compound & case & functional & remark & normal stress (at 12% strain) [GPa] & normal stress (at 15% strain) [GPa] & normal stress (at 18% strain) [GPa] \\
\hline
pure Cu (fcc) Σ9 (221)[1-10] symmetric tilt boundary & elongated normal to the grain boundary at 0 K with transverse dimensions constrained, 40-site bicrystal of least width 2.5 Å, boundaries separated by 12 Å, 450 eV plane-wave cutoff, strain based on the clean bicrystal's length, positive values tensile & RPBE & a rearranged structure's, as it has already given way in part & 9.1 & 9.9 & 11.4 \\